With r2SCAN+U, we obtain for a (10-10)-oriented surface of spherocobaltite (CoCO3) (top layer O, then CoCO, from the bulk band edges) an electron affinity of 3.60 eV.
With HSE06, we obtain for an AgP2(10-1) slab (#14) (top layer P, then P and Ag, from the bulk band edges) an ionization energy of 5.48 eV.
With r2SCAN, we obtain for a stannite-type Cu2MgSnS4(001) slab (top layer half a layer of Cu, then 2 S) a γ_surf of 0.36 J m-2.
Calculations on a Sr2P4O12·6H2O(100) slab (#2) (top layer OH2 (out of PO3H2), then Sr, O, 2 O, PO2 (out of PO3H2) and H) with r2SCAN yield a calculated E_g(surface) of 6.05 eV.